Calculated properties

Compound, Symmetry, measured, Functional, Calculated bandgap energy [eV]
PtAu, R-3m, "Au0.5Pt0.5 (alloy): band gap = 0 eV (metallic, no gap)", WC, 0.00